## Cl + I system (two neutral atoms in free space), head-on approach along the lowest potential curve found, at the stated c.m. energy
scalar-relativistic MP2 results
remark: not checked against measurements
distance of closest approach at 1 eV: 1.858 Å
distance of closest approach at 3 eV: 1.779 Å
distance of closest approach at 10 eV: 1.621 Å
distance of closest approach at 30 eV: 1.411 Å
distance of closest approach at 100 eV: 1.129 Å
distance of closest approach at 300 eV: 0.847 Å

## an isolated pair of neutral B and Cr atoms, lowest electronic state found, head-on collision, by centre-of-mass energy
scalar-relativistic Hartree-Fock results
remark: not checked against measurements
distance of closest approach at 3000 eV: 0.1879 Å